LuHCl (#166), mobile electrons by r2SCAN with spin–orbit coupling (remark: The undoped crystal's own electrons and holes change the coefficient by 10 μV/K or more up to 10²¹ per cm³ at 300 K, up to 10²¹ at 600 K and up to 10²¹ at 900 K, and the second set's often at heavier doping and lower temperature too. Those values hang on the overlap, and on giving electrons and holes the same relaxation time. r2SCAN can close a real gap. HSE06 gives these bands no gap) => largest ratio of power factor to scattering time at 300 K 3.3 ×10¹⁰ W/(m K² s), largest ratio of power factor to scattering time at 600 K 9.3 ×10¹⁰ W/(m K² s), largest ratio of power factor to scattering time at 900 K 15 ×10¹⁰ W/(m K² s)
kurgantaite (SrCaB5O9Cl·H2O) by r2SCAN (remark: signs depend on the cell's orientation) => d21 -9.5 pC/N, d22 9.3 pC/N, d23 -4.6 pC/N, d24 5.7 pC/N, d25 1.4 pC/N, d26 2.9 pC/N
ordered LiNbSe0.5S1.5 (#156), at 300 K by r2SCAN => 100 × F_cubic/F_harmonic at classical thermal displacements 14, four-phonon share of heat-carrying phonon scattering in per cent 6, coherences' conductivity κ_C as a percentage of total lattice thermal conductivity 2
ZnGaAlSe4 (I-4) by r2SCAN => α_e 0.476, electron polaron stabilization energy 16 meV, electron polaron mass 0.21 m0, Fröhlich α (holes) 1.08, stabilisation energy of the hole polaron 36 meV, hole polaron effective mass 1.2 m0
KAs4O6Cl (P6/mmm), electrons by r2SCAN with spin–orbit coupling => S at carrier concentration 1e+18 cm⁻³ and T = 900 K -757 uV/K, S at carrier concentration 1e+19 cm⁻³ and T = 900 K -559 uV/K, S at carrier concentration 1e+20 cm⁻³ and T = 900 K -362 uV/K, S at carrier concentration 1e+21 cm⁻³ and T = 900 K -175 uV/K
PtIn2 (Fm-3m), In 3d core level, reference: indium, in space group 139 by r2SCAN => E_B referred to the Fermi level 443.76 eV, XPS chemical shift -0.14 eV, initial-state CLS -0.24 eV, final-state screening contribution to the chemical shift 0.10 eV
EuCu2Sb2 (P4/nmm) by r2SCAN => Fermi-level DOS including spin-orbit effects 0.45 per eV per atom
K2SbB3O8 (#14) by r2SCAN => centroid of the K-projected phonon DOS 134 cm^-1, centroid of the Sb-projected phonon DOS 243 cm^-1, centroid of the B-projected phonon DOS 880 cm^-1, centroid of the O-projected phonon DOS 524 cm^-1
Zr2N2S (#164) by HSE06 with spin–orbit coupling => Seebeck coefficient α at 900 K without doping -154 uV/K
copper tetraborate (#63), at 300 K by r2SCAN => phonon thermal conductivity along the a axis 26 W/(m K), κ_L along b 28 W/(m K), κ_lat (c axis) 36 W/(m K)
half-Heusler TiPtSn (#216) by r2SCAN => avg. on-site spring constant k of Ti 154 N/m, avg. on-site spring constant k of Pt 203 N/m, avg. on-site spring constant k of Sn 184 N/m
HgGeSe (#31) by r2SCAN and r2SCAN+rVV10 => high-frequency dielectric constant 13.6, ionic dielectric constant 5.32, optical index n 3.69, optical birefringence 0.321, below-gap reflectance 0.329, electronic polarizability α_e 15.2 Å³ per formula unit
potassium stannate trihydrate (#148) by r2SCAN => highest LO frequency of the IR-active modes 3566 cm^-1
ErAgS2 (#109) by r2SCAN => ν of the strongest IR band 266 cm^-1, intensity of the strongest infrared line 497 km/mol, sum of IR intensities 1786 km/mol, highest LO frequency of the IR-active modes 325 cm^-1
Cu2SiS3 (#44) by r2SCAN with spin–orbit coupling (remark: The undoped crystal's own electrons and holes change the coefficient by 10 μV/K or more up to 10¹⁹ per cm³ at 600 K and up to 10²⁰ at 900 K, and the second set's often at heavier doping and lower temperature too. Those values, of which some even have their sign reversed, hang on the gap, and on giving electrons and holes the same relaxation time. r2SCAN usually makes a gap too narrow. HSE06 gives these bands a gap of 1.14 eV) => S (undoped, τ ∝ 1/DOS, 300 K) -565 uV/K, S (undoped, τ ∝ 1/DOS, 600 K) -296 uV/K, S (undoped, τ ∝ 1/DOS, 900 K) -218 uV/K
ordered W0.75Mo0.25 (#123) by r2SCAN => highest phonon energy ħω_max 34 meV